Simulation summary

[transition-state theory with Eckart tunneling on ωB97M-V//ωB97X-D3(BJ)] protonolysis reaction BBr2F(g) + HF(g) → BBrF2(g) + HBr(g) (remark: this method missed its lab check on rates): high-pressure-limit log₁₀(reaction efficiency per collision) at 100 °C = -9.9, high-pressure-limit log₁₀(reaction efficiency per collision) at 200 °C = -8.6, high-pressure-limit log₁₀(reaction efficiency per collision) at 300 °C = -7.8, high-pressure-limit log₁₀(reaction efficiency per collision) at 400 °C = -7.1
[transition-state theory with Eckart tunneling on ωB97M-V//ωB97X-D3(BJ)] gas-phase insertion reaction of SiHCl with Sn(CH3)4 giving Sn(SiHClCH3)(CH3)3 (remark: this method missed its lab check on rates; may be far slower at low pressure): high-pressure-limit log₁₀(reaction efficiency per collision) at 100 °C = -8.1, high-pressure-limit log₁₀(reaction efficiency per collision) at 200 °C = -7.4, high-pressure-limit log₁₀(reaction efficiency per collision) at 300 °C = -7.0, high-pressure-limit log₁₀(reaction efficiency per collision) at 400 °C = -6.6